1. N on O's site in amorphous In-Ga-Zn oxide (In:Ga:Zn = 1:3:2), at an O site originally bonded to Ga at 1.84 Å, Zn at 1.88 Å, In at 2.22 Å, Fermi level at the conduction band minimum, against ½N2 and ½O2: HSE06 (relaxed in HSE06) (remark: a learned potential made the glass; not checked against measurements, and a related check on crystals missed; one site in one model) ΔE_f (charge +1) 6.25 eV, ΔE_f (charge -1) 3.06 eV
2. sinoite (Si2N2O), Al-for-Si substitution paired with a vacancy on the N sublattice, charge 0, atom: Al with 1 O at 1.67 Å and 2 N at 1.78 Å, part of the defect: r2SCAN ΔSCF (remark: such values missed their lab check, which had only other elements) Al 2p core-level shift with respect to Al_Si in the -1 charge state 1.69 eV, Al 2p BE shift due to initial-state effects, relative to the Al-on-Si defect at q = -1 1.84 eV, final-state screening term in ΔE_B(Al 2p) relative to Al_Si(q = -1) -0.15 eV
3. RbCu4S3 (P4/mmm), r2SCAN structure: r²SCAN Sharvin conductance per unit area through the (001) plane 0.0902 ×10¹⁵ S/m², Sharvin conductance per unit area through the (100) plane 0.306 ×10¹⁵ S/m², Sharvin conductance per unit area through the (110) plane 0.288 ×10¹⁵ S/m², Sharvin conductance per unit area through the (101) plane 0.292 ×10¹⁵ S/m², Sharvin conductance per unit area through the (111) plane 0.282 ×10¹⁵ S/m²
4. non-crystalline SiO2 with 4.1 surface OH groups per square nanometer, reaction O-H* + Si(OH)(OtBu)3 → O-Si(OtBu)3* + H2O (Si(OH)(OtBu)3 = tris(tert-butoxy)(hydroxy)silane), 1.45 nm² cell, gas at 10 Pa: transition-state theory on rev-vdW-DF2//r2SCAN+rVV10 (remark: this method missed its lab check on sticking probabilities; one patch of a glass that a learned potential made; the slab has a lower form; with estimated vibrations) log10 of the rate constant from the adsorbed state in s⁻¹ at 250 °C -2.5
5. bare Ru(0001) slab, surface Ru atom (bonded to 9 Ru, and to N of the adsorbate; 0.1 Å above the adsorbate-free surface's top heavy atom) beside intact adsorbed N2, coverage 0.99 per nm²: r2SCAN ΔSCF on r2SCAN+rVV10 geometries Ru 3d5/2 binding energy (referenced to the Fermi level, calibrated to one measured line) 279.88 eV, ΔE_B(Ru 3d5/2) relative to the substrate line -0.11 eV, Ru 3d5/2 XPS shift due to initial-state effects, measured from the substrate's own peak -0.15 eV, final-state contribution to the Ru 3d5/2 core-level shift relative to the substrate peak 0.04 eV
6. hexagonal La2O3, interstitial Ta atom: r2SCAN with HSE06 band edges (remark: a lower state may be missing; spin-orbit coupling matters here, and is left out; less sure for a partly filled d or f shell; r2SCAN misplaces the host's 4f levels; a charge may not be stable; the host's gap may be too narrow) E(3+/2+) - E_VBM 3.62 eV, E_CBM - E(3+/2+) 1.66 eV, E(2+/+) - E_VBM 3.80 eV, E_CBM - E(2+/+) 1.49 eV
7. ordered Hf0.5Zr0.5O2 (Cmmm), interstitial Cu atom: DD-RSH-CAM (remark: a lower state may be missing; less sure for a partly filled d or f shell; this method missed its lab check) E(3+/2+) - E_VBM 0.87 eV, E_CBM - E(3+/2+) 5.58 eV, E(2+/+) - E_VBM 4.01 eV, E_CBM - E(2+/+) 2.44 eV
8. wurtzite AlN (P63mc), interstitial O atom, charge 0: r²SCAN (remark: such values missed their lab check, which had only other elements) initial-state ΔBE(Al 2p) vs. defect-free crystal (single atom at r = 1.7 Å from defect center) 0.01 eV, initial-state ΔBE(Al 2p) vs. defect-free crystal (single atom at r = 1.8 Å from defect center) 0.17 eV, Al 2p binding-energy shift from the defect-free crystal in the initial-state approximation (average of 2 atoms 2.7 Å from the defect center) -0.15 eV, Al 2p binding-energy shift from the defect-free crystal in the initial-state approximation (average of 2 atoms 2.8 Å from the defect center) -0.01 eV, initial-state ΔBE(Al 2p) vs. defect-free crystal (single atom at r = 3.4 Å from defect center) 0.07 eV, initial-state ΔBE(Al 2p) vs. defect-free crystal (single atom at r = 3.8 Å from defect center) 0.15 eV
9. amorphous In-Ga oxide (In:Ga = 1:5), O atom (bonded to 3 Ga; 3.87 Å from the defect) at interstitial H (charge +1; as a hydroxyl; nearest metals In at 2.4 Å, Ga at 2.5 Å, In at 2.6 Å, Ga at 3.0 Å and Ga at 3.4 Å): r²SCAN (remark: such values missed their lab check; a learned potential made the glass) ¹⁷O QCC (C_Q) 6.10 MHz, η_Q 0.33
10. non-crystalline Al2O3 carrying 7.2 OH per nm² of surface, Cl atom (bonded to Si; accepting 2 H bonds from O) of intact adsorbed SiH2Cl2, coverage 0.90 per nm²: HSE06 ΔSCF on r2SCAN+rVV10 geometries (remark: not checked against measurements; one small patch, and a learned potential made the glass; the surface is metastable, as it has a lower form; a bond of the surface opens) Cl 2p3/2 XPS chemical shift referenced to the Cl atom bonded to Si in the free SiH2Cl2 molecule -2.93 eV
11. fluorinated monoclinic HfO2(-111), with 18.3 F per nm², one impact of a neutral 15 eV Ar atom, incident along the normal, aimed at a point 0.1 Å from the middle of the widest gap between the top atoms, on a line that passes 1.73 Å from F 1.0 Å above the top and 1.85 Å from F 0.3 Å above the top, slab at 0 K: RPBE on r2SCAN geometries (remark: not checked against measurements; one trajectory, not a mean; too near zero to tell its sign) net energy change of the relaxed slab plus any departed species at rest, relative to the pristine slab and the free projectile -0.15 eV
12. gaseous GeCl3(SMe)⁺, doublet, cation of: trichloro(methanethiolato)germane: ωB97X-D3(BJ) Hirshfeld charge on Ge 0.45 e, minimum Hirshfeld atomic charge q(Cl) -0.01 e, highest net charge on an individual chlorine atom from Hirshfeld population analysis 0.00 e, Hirshfeld charge on the methanethiolato ligand 0.58 e, Hirshfeld spin population ρ_spin(Ge) 0.03, lowest spin population on an individual chlorine atom from Hirshfeld analysis 0.00
13. additional O atom in a-W2N, in one cell, at the most stable site, with nearby atoms W 2.05, W 2.10, W 2.11, W 2.17 Å away, without zero-point energy: r²SCAN (remark: not checked against measurements; a cell of the glass isn't fully settled; a learned potential made the glass) solution energy per atom at the most stable site relative to triplet O2 gas -3.50 eV
14. W (Im-3m), isolated 3.01 nm thick (100) slab, 19 atomic layers: r²SCAN relaxed d_1,2 (top layer = 1) 1.395 angstrom, relaxed d_2,3 (top layer = 1) 1.631 angstrom, relaxed d_3,4 (top layer = 1) 1.562 angstrom
15. amorphous-phase InGaZnO4, Zn atom (bonded to 5 O; 3.81 Å from the defect) at an O vacancy (charge 0; the missing O was bonded to 2 In, 1 Ga and 1 Zn; nearest metals Ga at 1.4 Å, In at 2.0 Å, Zn at 2.5 Å, In at 2.7 Å and Zn at 3.2 Å): HSE06 on r2SCAN geometries (remark: such values missed their lab check; a learned potential made the glass) ⁶⁷Zn C_Q 40.5 MHz
16. gaseous Ru(CH3O)Cp: ωB97X-D3(BJ) dipole moment 1.23 D